Within HSE06, BaMgAu(101) surface (P4/nmm, no. 129) (slab thickness = 15.9 Å) is found to have a work function of 3.21 eV.

Within r2SCAN, IrGaAl4(010) surface (I41/amd, no. 141) (slab thickness = 6.3 Å) is found to have a work function of 4.57 eV.

Hf4ZrCo5(101) surface (P4/mmm, no. 123) (slab thickness = 9.2 Å) was studied in HSE06, where its work function equals 3.91 eV.

Fe2Co3Ge(10-10) surface (P-3m1, no. 164) (slab thickness = 6.9 Å) was studied in HSE06, where its work function equals 4.32 eV.

Within rev-vdW-DF2, an In_Sn center in a sheet of SnSeTe (substitution level 1/8) (remark: doubtful) is found to have a work function of 5.54 eV.

Within SG4, Ru(11-20) surface (R-3m, no. 166) (slab thickness = 5.4 Å) is found to have a work function of 4.45 eV. Experimentally, Ru (hexagonal close packed, P63/mmc) has a work function of 4.71 eV.

NiAsS(100) surface (Pca21, no. 29) (slab thickness = 5.6 Å) was studied in r2SCAN, where its work function equals 5.09 eV.

Within r2SCAN, a (100) thin film of BaZn2InSn (~9 Å thick, indexed on the ordered crystal's axes) is found to have a work function of 3.55 eV.

The (100) surface of V3P (I-4) (11.6 Å film) was studied in PBEsol, where its work function equals 3.68 eV.

Within LDA, L12 TiIr3(111) surface (slab thickness = 4.4 Å) is found to have a work function of 5.09 eV.

The (10-10) surface of NiCuSn6 (R-3) (8.9 Å film) was studied in LDA (remark: doubtful: the cells may differ in a second way, such as a distortion that only some of them made, so their differences needn't come from the stated change), where its work function equals 4.20 eV.

VMo(001) surface (Fd-3m, no. 227) (slab thickness = 10.6 Å) was studied in r2SCAN, where its work function equals 3.57 eV.

A (010) film of TiNb3Ga2 (about 13 Å thick (on the ordered crystal's own axes), with Al for the outermost Ga) was studied in BEEF-vdW, where its work function equals 4.62 eV.

MgZr3(001) surface (Pmmn, no. 59) (slab thickness = 11.0 Å) was studied in MS-B86bl, where its work function equals 3.47 eV.

A (110) thin film of TiTa2Ru4Al (~9 Å thick, outermost Al replaced by Ga) was studied in PBEsol, where its work function equals 4.60 eV.

Within r2SCAN+rVV10, Co2Pt3Ni4(100) surface (C2/m, no. 12) (slab thickness = 10.4 Å) is found to have a work function of 4.65 eV.

NbW2(0001) surface (P-3m1, no. 164) (slab thickness = 11.0 Å) was studied in PBEsol, where its work function equals 3.54 eV.

Within r2SCAN, a (10-10) film of Hf2ZnC (about 8 Å thick (on the ordered crystal's own axes), with Pb for the outermost Zn) is found to have a work function of 3.90 eV.

Zr4Al(110) surface (I4/m, no. 87) (slab thickness = 14.9 Å) was studied in HSE06, where its work function equals 3.34 eV.

Within PBEsol, RhTeS2(11-20) surface (R-3m, no. 166) (slab thickness = 8.8 Å) is found to have a work function of 4.88 eV.

Within PBEsol, Sc2Rh3Ga(10-10) surface (P-3m1, no. 164) (slab thickness = 11.4 Å) is found to have a work function of 3.90 eV.

Sc3NiZn2(010) surface (Cmmm, no. 65) (slab thickness = 13.7 Å) was studied in PBEsol, where its work function equals 3.96 eV.

Within WC, MgNi2In4(11-20) surface (R-3m, no. 166) (slab thickness = 10.7 Å) is found to have a work function of 3.99 eV.

Within r2SCAN, ZrNiCuAl(11-20) surface (P-6m2, no. 187) (slab thickness = 10.3 Å) is found to have a work function of 4.39 eV.

Within MVS, TaNiSi(100) surface (Pnma, no. 62) (slab thickness = 12.3 Å) is found to have a work function of 4.98 eV.

Within r2SCAN+D3(BJ)+SOC, Ca2In2Bi3(100) surface (C2/m, no. 12) (slab thickness = 8.1 Å) is found to have a work function of 3.83 eV.

BaAg2Sn2(100) surface (I4/mmm, no. 139) (slab thickness = 4.8 Å) was studied in HSE06, where its work function equals 3.58 eV.

Within r2SCAN, a sheet of GeSbTe3 (P21/m) (2 layers) is found to have a work function of 4.98 eV.

Mo2CoNi(100) surface (I4/mmm, no. 139) (slab thickness = 7.4 Å) was studied in PBEsol, where its work function equals 4.43 eV.

Within HSE06, the (11-20) surface of YNi4Ga2Al (R-3m) (10.0 Å film) is found to have a work function of 4.32 eV.

UHg2(11-20) surface (P6/mmm, no. 191) (slab thickness = 12.7 Å) was studied in r2SCAN, where its work function equals 4.11 eV.

Within r2SCAN+SOC, Zr2AlSi2(010) surface (C2/c, no. 15) (slab thickness = 7.8 Å) (remark: doubtful: the k-mesh, or the interpolation on it, may be too coarse) is found to have a work function of 3.78 eV.